DFT results

We ran r2SCAN+SOC on the (100) surface plane of orthorhombic Ir5V (Cmmm, No. 65) (5.7 Å thick) (remark: doubtful: it includes the strain energy of another functional's geometry) and found that its surface energy per unit area is 3.39 J/m². When the (100) surface plane of tetragonal BaLi2SiTe4 (I-42m, No. 121) (7.5 Å thick) is calculated with HSE06, the theoretical bandgap energy is 2.48 eV.